DFT results

BEEF-vdW run on MoWCoNi4Cu in I4mm finished: density of states within about 0.4 eV of the Fermi level = 1.352 states/eV per atom, spin polarisation near the Fermi level = 20.64 %, largest spin moment on one atom = 1.245 μB